PBEsol run on trigonal lanthanum lutetium oxide (LaLuO3) (P3m1), uniaxial [0001] strain of +2%, laterally clamped finished: static k value = 23 [observed: unstrained LaLuO3 (perovskite, Pnma): static permittivity 22 (single crystal)]
PBE run on tetragonal NaCuSe (P4/nmm) finished: lowest optical phonon frequency at Γ (imaginary shown as negative) = 44.17 1/cm
PBE+D3(BJ) run on AlP3N4 (Pmm2) finished: volume per atom = 11 A^3/atom
r2SCAN run on orthorhombic Y2Sc2InGa2N7 (Imm2) finished: lattice parameter a = 3.208 Å, unit cell dimension b = 4.692 Å, unit-cell parameter c = 22.32 Å, mass per unit volume = 6.127 g cm⁻³, average nearest-neighbor distance ⟨d_NN⟩ = 2.206 Å, minimum distance from In to its nearest neighbors = 2.251 Å
PBEsol run on tetragonal Ag5FCl4 (I4/mmm), in the Ag5FBr4 lattice finished: average nearest-neighbor distance ⟨d_NN⟩ = 2.605 Å, average nearest-neighbor distance at the 5-coordinate Cl site = 2.732 Å
PET-MAD-S 1.6 (machine-learned potential) run on hexagonal InHfN2F (P-6m2) finished: elastic modulus C11 = 221.4 GPa, elastic modulus C12 = 211.3 GPa, elastic modulus C13 = 30.43 GPa, elastic modulus C33 = 490.0 GPa, elastic modulus C44 = -1616 GPa
MACE-MPA-0 (machine-learned potential) run on cubic KSb2 (Fd-3m) finished: lowest optical phonon frequency at Γ (imaginary shown as negative) = -55.07 1/cm
LDA run on monoclinic Mo4Se3Te5 (Pm) (remark: doubtful: it includes the strain energy of another functional's geometry) finished: heat of formation = -0.4 eV per atom
WC run on hexagonal Ta3AlC2 (P63/mmc), +1% equibiaxial strain in (0001) finished: theoretical E_g = 0.0 eV
r²SCANh run on α-quartz germanium dioxide finished: theoretical E_g = 5.0 eV [observed: band gap 6.6 eV (hexagonal, quartz type)]
PBEsol run on tetragonal K2ZrWO6 (P4/mmm) finished: volume per atom = 13 A^3/atom
PW91 run on tetragonal Bi2ScAlO6 (P4/mmm), under 6 GPa pressure finished: volume per atom = 12 A^3/atom
MACE-MPA-0 (machine-learned potential) run on rhombohedral CdZnPbGeO6 (R3) finished: G_VRH = 38.91 GPa, polycrystalline Young's modulus (Hill) = 106.4 GPa, elastic modulus C11 = 245.5 GPa, elastic modulus C12 = 135.2 GPa, elastic modulus C13 = 81.58 GPa, elastic modulus C33 = 164.1 GPa
PBEsol run on monoclinic BaB2S4 (Cc), +1.2% equibiaxial strain in (100) finished: theoretical minimum direct band gap = 2.657 eV
r2SCAN run on tetragonal Ca2LaTaN4 (I-4m2) (remark: doubtful) finished: density of states N(E) averaged over approximately E_F ± 0.2 eV = 0.021 states/eV per atom
PBEsol run on cubic V3Al2N (P4132), +3% equibiaxial strain in (001), other strain components zero finished: density of states N(E) averaged over approximately E_F ± 0.4 eV = 0.660 states/eV per atom, energy difference ΔE with respect to the unstrained lattice = 29.77 meV atom⁻¹, average in-plane stress (tensile positive) = 12.70 GPa